According to r2SCAN+U, Mg13Ni4VO18 (space group C2/m) has a magnetic moment per atom of 0.00 Bohr magnetons per atom. According to HSE, MoTe2O7 (space group Pmn2_1) has a calculated Eg^dir of 4.01 eV and a calculated band gap with SOC of 3.80 eV. At the r2SCAN+rVV10 level, Sc5Se5S3 (space group P21) shows a density ρ of 3.92 g/cm^3, an energy relative to competing phases of 105 meV per atom, an atomisation energy per atom of 5.26 eV atom⁻¹ and a DOS at the Fermi level of 0.34 per eV per atom. According to r²SCAN, Cu2FeS3 (space group Imm2) has a magnetic moment per atom of 0.00 Bohr magnetons per atom. At the r²SCAN level, the Cs2NaYH6(111) surface (space group Fm-3m) (remark: may be polar) shows an E_surf of 0.52 J/m². According to r²SCAN, Li4Mg2HfZr3N8 (space group R-3m) has a V/N of 10.7 Å³/atom. According to r²SCAN, the FeZn2(100) surface (space group P4/mmm) has a work function Φ of 3.99 eV. According to r2SCAN+rVV10, the (100) surface of Mg5Bi2Te2 (space group P42/nmc) has an E_surf of 0.52 J/m². According to r²SCAN, Ba6V12O35(O2) (space group P1) has a shear modulus G of 25 GPa and an elastic modulus of 64 GPa. According to r2SCAN+U, Ba3Cu3Sc3InO12 (space group I222) has a bulk modulus of 131 GPa. At the HSE level, Cs3LuH6 (space group P21/c) shows a magnetic moment per atom of 0.00 Bohr magnetons per atom. According to r2SCAN+rVV10, SmI3 (space group Cmcm) has a bulk modulus of 21 GPa.